Computed values

HSE06 ΔSCF on r2SCAN+rVV10 geometries gives a surface O atom (bonded to H, and to P of the adsorbate; accepting an H bond from O, donating an H bond to O; 1.4 Å above the adsorbate-free surface's top heavy atom) beside reacted PF5 (split into F4HOP (with OH from the slab, with no bond to the surface) and F (on Si)) on α-cristobalite SiO$_2$ (101) with silanol number α$_{OH}$ = 4.9 nm⁻² (single silanols) (coverage 0.61 per nm²) (remark: its lab check passed, but had no case like this; other products may be lower) an O 1s core ionization energy (relative to the vacuum level of the surface with no adsorbate, calibrated using one experimental peak) of 539.52 eV and an E$_B$(O 1s) − E$_B$(substrate O 1s) of 1.56 eV. LAK on r2SCAN geometries predicts that a Ga atom (bonded to 4 O; to 5 O without the defect; 3.95 Å from the defect) at an O vacancy (charge +2; the missing O was bonded to 1 In, 1 Ga and 1 Zn; nearest metals In at 2.2 Å, Ga at 2.4 Å, Zn at 2.7 Å, Zn at 2.8 Å and In at 3.2 Å) in InGaZnO$_4$ (amorphous) (remark: such values missed their lab check; a learned potential made the glass) has a ⁷¹Ga NMR quadrupolar coupling parameter C_Q of -13.6 MHz.